With DFT (r2SCAN), we obtain for V4C2P (#63) a volume of 10.7 Å³ per atom.
Calculations on CsInBr4 (Pnma) with r²SCAN+rVV10 yield a volume of 39.4 Å³ per atom.
With DFT (PBEsol), we obtain for TiVC2 (titanium vanadium carbide) (#141) a volume of 9.3 Å³ per atom.
With DFT (r2SCAN), we obtain for LuHfB4 (lutetium hafnium boride) (#191) a volume of 10.5 Å³ per atom.